Simulation summary

When a Ba(Mg) center in rutile MgF2 in P42/mnm, tetragonal is calculated with r2SCAN meta-GGA, the distance from the Ba atom to its nearest neighbour, F (charge +1) is 2.39 Å, the displacement of the Ba atom from the lattice site (charge +1) is 0.39 Å, the distance from the Ba atom to its nearest neighbour, F (charge 0) is 2.37 Å and the displacement of the Ba atom from the lattice site (charge 0) is 0.23 Å.